Simulation summary

DFT-HSE06 gives a Ge dangling bond (backed by three O) with added H near the interface of GeO2 on Ge(110) (2.0 Å into the amorphous GeO2 from interface 2) (remark: one site in one model) a total spin magnetization in charge state 0 of 0.00 μB.